breakup of surface-bound CH₃CC into an adsorbed CH₂CC fragment and one hydrogen adatom on the scandium/silicon-terminated (010) face of ScSi (c the shortest axis, b the longest) / harmonic transition-state theory on rev-vdW-DF2 (remark: this method missed its lab check on barriers) / 200 °C forward rate constant, log10(k/s⁻¹) 4.6 / 300 °C forward rate constant, log10(k/s⁻¹) 5.9 / 400 °C forward rate constant, log10(k/s⁻¹) 6.8 / log10 of the reverse rate constant in s⁻¹ at 300 °C, per site at unit coverages 4.3